Simulation summary

dangling bond on an N atom bonded to three Ga, near SiO2/polar-GaN interfaces, 0.8 Å into the GaN from interface 2, the N face, (000-1), of GaN against SiO2, total charge 0, reaction: N-H + H′2 → N-H′ + HH′ by HISS (remark: one path at one site in one model; not checked against measurements) -> forward energy barrier 2.46 eV, reverse reaction barrier 2.46 eV, ΔE = E_final − E_initial 0.00 eV
near-interface Si dangling bond backed by three O, SiO₂ on Si(110), 4.3 Å into the amorphous SiO2 from interface 2, total charge 0, reaction: Si-H + HCl → Si-Cl + H2 by r2SCAN+rVV10 (remark: one path at one site in one model; the reactants have a lower arrangement; not checked against measurements) -> forward energy barrier 1.00 eV, ΔE = E_final − E_initial -1.49 eV
near-interfacial V_O in model 2 of an amorphous HfO₂/SiO₂ bilayer, both layers amorphous, 0.3 Å into the amorphous HfO2 from interface 1, total charge 0, reaction: the O vacancy + H2 → 2 H on its cations by r2SCAN+rVV10 (remark: one path at one site in one model; the H2 is bound to the site; may include a change elsewhere in the stack; the start was held apart, and is no minimum; a doubtful saddle; no saddle lies above both ends; not checked against measurements) -> forward energy barrier 0.00 eV
O vacancy near the interface of Al-doped HfO₂/SiO₂ on Si(001), 0.8 Å into the amorphous SiO2 from interface 2, the first interface of SiO2 with HfO2, total charge 0, reaction: Si-Si + HF → Si-F + H-Si by HISS (remark: one path at one site in one model; may include a change elsewhere in the stack; not checked against measurements) -> forward energy barrier 0.94 eV, reverse reaction barrier 2.50 eV, ΔE = E_final − E_initial -1.56 eV